Computed values

crystal  symmetry  theory  result
monoclinic FeNbO<sub>4</sub>  No. 13  r²SCAN+U  shortest Nb–O bond length 1.89 Å; shortest Fe–O bond length 1.97 Å
K4U3O10  Cmmm  r²SCAN+U  shortest U–O bond length 1.95 Å; shortest K–O bond length 2.65 Å
LaAgGa  No. 44  DFT (r2SCAN)  shortest Ag–Ga bond length 2.73 Å; shortest La–Ga bond length 3.18 Å
KCdMnBr<sub>5</sub>  No. 15  r²SCAN+U+rVV10  shortest Mn–Br bond length 2.50 Å; shortest Cd–Br bond length 2.66 Å; shortest K–Br bond length 3.23 Å
HfV<sub>2</sub>B<sub>6</sub>  No. 191  DFT (r2SCAN)  nearest-neighbour spacing d(B–B) 1.70 Å; shortest V–B bond length 2.36 Å; shortest Hf–B bond length 2.40 Å
MgCo<sub>2</sub>Mn<sub>4</sub>O<sub>12</sub>  No. 5  r²SCAN+U+rVV10  shortest Mn–O bond length 1.86 Å; shortest Co–O bond length 1.89 Å; shortest Mg–O bond length 2.11 Å
Cr<sub>2</sub>CoPt<sub>8</sub>  No. 12  DFT (r2SCAN)  shortest Cr–Pt bond length 2.67 Å; shortest Co–Pt bond length 2.70 Å
SrRh6SiBi3  P-6m2  DFT (r2SCAN)  shortest Rh–Si bond length 2.44 Å; shortest Rh–Bi bond length 2.71 Å; shortest Sr–Bi bond length 3.23 Å
TlPa<sub>2</sub>S<sub>5</sub>  No. 140  r²SCAN+rVV10  shortest Pa–S bond length 2.68 Å; shortest Tl–S bond length 3.35 Å
Hf<sub>2</sub>AlSi  No. 11  DFT (r2SCAN)  shortest Al–Si bond length 2.47 Å; shortest Hf–Si bond length 2.72 Å
Mg<sub>2</sub>SnO<sub>4</sub>  No. 55  DFT (r2SCAN)  shortest Mg–O bond length 2.00 Å; shortest Sn–O bond length 2.06 Å
C<sub>5</sub>H<sub>4</sub>O<sub>2</sub>N<sub>4</sub>  No. 2  r²SCAN+rVV10  shortest H–N bond length 1.02 Å; shortest C–H bond length 1.07 Å; shortest C–O bond length 1.21 Å; shortest C–N bond length 1.31 Å; nearest-neighbour spacing d(C–C) 1.36 Å
MoCo  R-3m  DFT (r2SCAN)  nearest-neighbour spacing d(Co–Co) 2.35 Å; nearest-neighbour spacing d(Mo–Mo) 2.43 Å; shortest Mo–Co bond length 2.47 Å
LiHBrCl  No. 8  r²SCAN+rVV10  shortest H–Cl bond length 1.32 Å; shortest H–Br bond length 2.23 Å; shortest Li–Cl bond length 2.43 Å
KCeAgTe<sub>4</sub>  No. 59  r²SCAN+rVV10  shortest Ag–Te bond length 2.85 Å; nearest-neighbour spacing d(Te–Te) 3.16 Å; shortest Ce–Te bond length 3.28 Å; shortest K–Te bond length 3.47 Å
CoRhF<sub>6</sub>  No. 2  r²SCAN+U  shortest Rh–F bond length 1.91 Å; shortest Co–F bond length 1.97 Å